First-principles data

Compound & Symmetry & System & Functional & Remark & Result \\
\hline
HfTi$_{2}$Au & #123 & - & HISS & without LO-TO splitting & highest Γ-point phonon frequency 247 cm⁻¹ \\
Ba$_{2}$H$_{3}$Br & #164 & +3% shear strain between [11-20] and [1-100] & HSE06 & - & calculated VBM–CBM gap 3.09 eV \\